DFT results

A P interstitial defect (P_{i}) in GaN (charge q = 0, spin moment 1 μ_B, orientationally averaged) was studied in r²SCAN + T-matrix and Boltzmann transport (remark: this method missed its lab check; leaves out scattering by the defect's spin or reorientation), where its critical defect concentration for a 10% drop in κ_L at room temperature equals 4.4e+18 per cm³ and its critical defect concentration for a 50% drop in κ_L at room temperature equals 6.1e+19 per cm³.